First-principles data

Task: estimate the LDA+U result for cerium dicarbide (CeC$_{2}$) (I4/mmm).
Answer: DOS near E$_{F}$ (about ±0.2 eV) 1.439 states/eV per atom and Fermi velocity averaged over the Fermi surface 1.830 10⁵ m/s